* PdNi, (110)-oriented slab, approximately 9 Å thick, {100} in cubic notation: DFT (PBEsol) density of electronic states g(E) within roughly 0.2 eV on either side of the Fermi level 1.648 states/eV per atom, spin polarization near the Fermi level -71.18 %, largest single-site spin moment (m_max) 0.889 μ_B
* orthorhombic WMoN₂ (110) (Pmm2, #25), slab thickness = 9.1 Å: RPBE density of electronic states g(E) within roughly 0.2 eV on either side of the Fermi level 0.663 states/eV per atom
* TiVO4 (Cmmm), (010) surface, 12.9 Å film: DFT (LDA) density of electronic states g(E) within roughly 0.2 eV on either side of the Fermi level 0.394 states/eV per atom, spin polarization near the Fermi level 93.82 %, largest single-site spin moment (m_max) 0.797 μ_B
* CoNiSi2 (P21), (001) surface, 8.8 Å film: DFT (PBE) density of electronic states g(E) within roughly 0.2 eV on either side of the Fermi level 0.500 states/eV per atom
* trigonal GeSi₃C₃Sn (P3m1, #156): DFT (LDA) density of electronic states g(E) within roughly 0.2 eV on either side of the Fermi level 0.138 states/eV per atom, polycrystalline shear modulus in the Voigt-Reuss-Hill approximation 68.01 GPa, Hill-averaged Young's modulus 176.4 GPa, elastic stiffness coefficient c11 229.6 GPa, elastic stiffness coefficient c12 87.84 GPa, elastic stiffness coefficient c13 89.42 GPa
* hcp Cd (P63/mmc), (0001) surface, 15.9 Å film: DFT (r2SCAN) density of electronic states g(E) within roughly 0.2 eV on either side of the Fermi level 0.204 states/eV per atom
* cubic Pt₃Al (111), slab thickness = 8.9 Å: DFT (PBEsol) density of electronic states g(E) within roughly 0.2 eV on either side of the Fermi level 0.889 states/eV per atom
* orthorhombic Mn₂Fe₃ (001) (Immm, #71), slab thickness = 6.3 Å: DFT (PBE) (remark: doubtful) density of electronic states g(E) within roughly 0.2 eV on either side of the Fermi level 1.678 states/eV per atom, spin polarization near the Fermi level -35.69 %, largest single-site spin moment (m_max) 2.374 μ_B
* tetragonal LaPd₂Ge₂ (I4/mmm, #139): DFT (r2SCAN) density of electronic states g(E) within roughly 0.2 eV on either side of the Fermi level 0.508 states/eV per atom
* cubic CaLaCd₂ (110) (Fm3̄m, #225), slab thickness = 5.4 Å: DFT (r2SCAN) density of electronic states g(E) within roughly 0.2 eV on either side of the Fermi level 0.679 states/eV per atom
* hexagonal NbS (112̄0) (P6̄m2, #187), slab thickness = 4.9 Å: optB88-vdW density of electronic states g(E) within roughly 0.2 eV on either side of the Fermi level 0.211 states/eV per atom
* hexagonal Mo₃CrN₄ (112̄0) (P6̄m2, #187), slab thickness = 5.6 Å: DFT (r2SCAN) (remark: doubtful) density of electronic states g(E) within roughly 0.2 eV on either side of the Fermi level 0.543 states/eV per atom
* HfWC, (112̄0)-oriented slab, thickness of about 8 Å, with substitution of the outermost Hf by V: DFT (PBE) density of electronic states g(E) within roughly 0.2 eV on either side of the Fermi level 0.744 states/eV per atom, spin polarization near the Fermi level -3.94 %, largest single-site spin moment (m_max) 0.764 μ_B
* TiNbRu4Al2 (R-3m), (10-10) surface, 3.7 Å film: WC density of electronic states g(E) within roughly 0.2 eV on either side of the Fermi level 0.973 states/eV per atom
* orthorhombic TiAl₂ (010) (Cmmm, #65), slab thickness = 12.2 Å: DFT (r2SCAN) density of electronic states g(E) within roughly 0.2 eV on either side of the Fermi level 0.448 states/eV per atom
* romarchite (SnO): r2SCAN+rVV10 density of electronic states g(E) within roughly 0.2 eV on either side of the Fermi level 0.034 states/eV per atom
* CuAl2-type Zr₂Ni (101), slab thickness = 6.0 Å: DFT (r2SCAN) density of electronic states g(E) within roughly 0.2 eV on either side of the Fermi level 1.099 states/eV per atom
* cubic TaC (110), slab thickness = 12.6 Å: DFT (LDA) density of electronic states g(E) within roughly 0.2 eV on either side of the Fermi level 0.404 states/eV per atom
* YInN2 (P4/mmm), (110) surface, 4.8 Å film: DFT (PBEsol) density of electronic states g(E) within roughly 0.2 eV on either side of the Fermi level 0.098 states/eV per atom
* hexagonal Ti₃Pb (0001) (P6₃/mmc, #194), slab thickness = 7.1 Å: DFT (r2SCAN) density of electronic states g(E) within roughly 0.2 eV on either side of the Fermi level 1.686 states/eV per atom
* hexagonal TiCrP (101̄0) (P6̄2m, #189), slab thickness = 5.5 Å: DFT (PBEsol) (remark: doubtful) density of electronic states g(E) within roughly 0.2 eV on either side of the Fermi level 0.906 states/eV per atom
* η-AuSn₄ (Ccce, #68): RPBE density of electronic states g(E) within roughly 0.2 eV on either side of the Fermi level 0.439 states/eV per atom
* rhombohedral GaSbP₆ (112̄0) (R3m, #160), slab thickness = 14.5 Å: DFT (r2SCAN) density of electronic states g(E) within roughly 0.2 eV on either side of the Fermi level 0.168 states/eV per atom
* monoclinic PdTa₂S₃Se₃ (Cm, #8): PBE+D3(BJ) density of electronic states g(E) within roughly 0.2 eV on either side of the Fermi level 0.146 states/eV per atom
* Fe4Co (I4/mmm), (001) surface, 14.3 Å film: DFT (PBE) density of electronic states g(E) within roughly 0.2 eV on either side of the Fermi level 0.982 states/eV per atom, spin polarization near the Fermi level -52.48 %, largest single-site spin moment (m_max) 2.919 μ_B
* tetragonal Fe₂NiNO (110) (I4mm, #107), slab thickness = 5.9 Å: DFT (PBE) (remark: doubtful) density of electronic states g(E) within roughly 0.2 eV on either side of the Fermi level 0.889 states/eV per atom
* monoclinic MoRuNi (001) (C2/m, #12), slab thickness = 12.0 Å: r2SCAN+rVV10 density of electronic states g(E) within roughly 0.2 eV on either side of the Fermi level 1.036 states/eV per atom
* orthorhombic PtSi (Pnma), (010) surface, 3.6 Å film: r2SCAN+rVV10 density of electronic states g(E) within roughly 0.2 eV on either side of the Fermi level 0.573 states/eV per atom
* cubic LaAu (110) (Pm3̄m, #221), slab thickness = 10.5 Å: DFT (PBEsol) density of electronic states g(E) within roughly 0.2 eV on either side of the Fermi level 0.971 states/eV per atom
* rhombohedral AuInSn (R3̄m, #166): DFT (PBEsol) density of electronic states g(E) within roughly 0.2 eV on either side of the Fermi level 0.365 states/eV per atom
* α′-Ag₃In (111), slab thickness = 9.6 Å: DFT (PBE) density of electronic states g(E) within roughly 0.2 eV on either side of the Fermi level 0.390 states/eV per atom
* purple plague (AuAl₂) (Fm3̄m, #225): DFT (PBE) density of electronic states g(E) within roughly 0.2 eV on either side of the Fermi level 0.306 states/eV per atom, ⟨vF⟩ 10.88 10⁵ m/s